Computed values

With DD-r2SCAN, we obtain for a vacancy of O in α-Al2O3 (R-3c) (net spin 1 μB at charge -1 and 0 μB at charge -2) (remark: one charge is never the lowest (negative U)) an ε(-1/-2) − E_v of 9.11 eV and an E_c − ε(-1/-2) of 1.04 eV. Calculations on a Hg atom occupying a Si lattice site in 4H-SiC (most favourable atomic arrangement for each defect charge) with DFT-r2SCAN (remark: not checked against measurements) yield an ε(0/-1) − E_v of 0.89 eV, a pressure coefficient of the (0/-1) charge transition level with respect to the valence band edge of 3 meV/GPa and a pressure dependence of the (0/-1) level depth below E_C, d(E_C − E_T)/dP of -1 meV/GPa. Calculations on a C atom occupying an O lattice site in alpha-SnO with r2SCAN+rVV10 with HSE06 band edges (remark: an unsure finite-size correction; a charge may not be stable; the carriers probably lie mostly on the host's atoms; this method missed its lab check) yield an ε(-1/-2) − E_v of 0.20 eV and an E_c − ε(-1/-2) of 0.08 eV. Calculations on a Sb atom occupying a Si lattice site in alpha-Si3N4 (6c site, 4-fold coordinated by nitrogen, average site–N distance 1.74 Å) with DD-RSH-CAM (remark: a charge may not be stable; this method missed its lab check) yield an ε(-1/-2) − E_v of 6.15 eV and an E_c − ε(-1/-2) of 1.10 eV. With DFT-HSE06, we obtain for C at an interstitial site in Al7BN8 (Cm) (ordered alloy) (remark: a lower state may be missing; a charge may not be stable; the host's gap may be too narrow; this method missed its lab check) an ε(0/-1) − E_v of 3.51 eV, an E_c − ε(0/-1) of 1.54 eV, an ε(-1/-2) − E_v of 3.73 eV and an E_c − ε(-1/-2) of 1.33 eV. Calculations on amorphous indium gallium zinc oxide (In:Ga:Zn = 1:4:1 in atomic ratio) with interstitial oxygen (site hosting a peroxide (O₂²⁻) unit at defect charge 0, one O lying 2.19 and 2.19 Å from two In atoms, the other 1.87 Å from Ga and 2.27 Å from In) with DFT-HSE06 (remark: a learned potential made the glass; not checked against measurements, and a related check on crystals missed; one site in one model; includes a lasting rearrangement of the glass) yield an ε(0/-2) − E_v of 1.42 eV. Calculations on C substitutional at the Cl site of freestanding single-layer BiOCl with dielectric-dependent range-separated hybrid r2SCAN (remark: the same atoms are lower as another defect; one charge is never the lowest in HSE06 (negative U); such values missed their lab check) yield an ε(0/-1) − E_v of 2.92 eV, an E_c − ε(0/-1) of 2.02 eV and a vacuum-referenced (0/-1) charge transition level of -5.89 eV. With DD-r2SCAN, we obtain for Ru at an interstitial site in monoclinic HfO2 (P21/c) (overall spin moment 1 μB when the defect charge is -1, 0 μB when it is -2) (remark: one charge is never the lowest (negative U)) an ε(-1/-2) − E_v of 5.34 eV and an E_c − ε(-1/-2) of 1.24 eV.